compound; symmetry; case; theory; remark; result
MgZn7Se8; F-43m; Li on Mg's site, an ordered alloy, with the pure elements as reservoirs; r2SCAN with HSE06 band edges; not checked against measurements; "defect formation energy E^f for a mid-gap Fermi level 0.77 eV; thermodynamically stable charge state at EF = E_VBM + Eg/2 -1 e"
AlAs8Ga7; F-43m; K_Al, ordered compound, μi set to the pure elements; HSE06 hybrid DFT; not checked against measurements; "defect formation energy E^f for a mid-gap Fermi level 3.90 eV; thermodynamically stable charge state at EF = E_VBM + Eg/2 -1 e; defect formation energy ΔHD,q (q = -1, EF = EV) 4.64 eV; defect formation energy ΔHD,q (q = -2, EF = EV) 5.46 eV"
Si2CN4; Aea2; interstitial Ru, with the pure elements as reservoirs; HSE06 hybrid DFT; "a lower state may be missing; a hybrid suits this metal reservoir poorly; not checked against measurements"; "defect formation energy E^f for a mid-gap Fermi level 3.33 eV; thermodynamically stable charge state at EF = E_VBM + Eg/2 0.00 e; defect formation energy ΔHD,q (q = +3, EF = EV) -0.97 eV; defect formation energy ΔHD,q (q = +2, EF = EV) -0.89 eV; defect formation energy ΔHD,q (q = +1, EF = EV) 0.79 eV; defect formation energy ΔHD,q (q = 0, EF = EV) 3.33 eV"
orthorhombic lead zirconium oxide; -; Sc_Zr, using elemental reference phases for the atomic chemical potentials; r2SCAN with HSE06 band edges; not checked against measurements; "defect formation energy E^f for a mid-gap Fermi level 0.74 eV; thermodynamically stable charge state at EF = E_VBM + Eg/2 -1 e"
rhombohedral bismuth triselenide; -; Be_Bi, using elemental reference phases for the atomic chemical potentials; rev-vdW-DF2 with HSE06 band edges; not checked against measurements; "defect formation energy E^f for a mid-gap Fermi level 0.31 eV; thermodynamically stable charge state at EF = E_VBM + Eg/2 -1 e"
YAG (Y3Al5O12); Ia-3d; Cd on Y's site, with the pure elements as reservoirs; r2SCAN with HSE06 band edges; not checked against measurements; "defect formation energy E^f for a mid-gap Fermi level 6.96 eV; thermodynamically stable charge state at EF = E_VBM + Eg/2 -1 e"
zinc-blende ZnS; -; H_i, using elemental reference phases for the atomic chemical potentials; rev-vdW-DF2 with HSE06 band edges; not checked against measurements; "defect formation energy E^f for a mid-gap Fermi level 1.46 eV; thermodynamically stable charge state at EF = E_VBM + Eg/2 1 e"
dicopper oxide; Pn-3m; Ir_Cu, using elemental reference phases for the atomic chemical potentials; HSE06 hybrid DFT; "a hybrid suits this metal reservoir poorly; not checked against measurements"; "defect formation energy E^f for a mid-gap Fermi level 2.44 eV; thermodynamically stable charge state at EF = E_VBM + Eg/2 0.00 e; defect formation energy ΔHD,q (q = +1, EF = EV) 2.00 eV; defect formation energy ΔHD,q (q = 0, EF = EV) 2.44 eV; defect formation energy ΔHD,q (q = -1, EF = EV) 3.88 eV"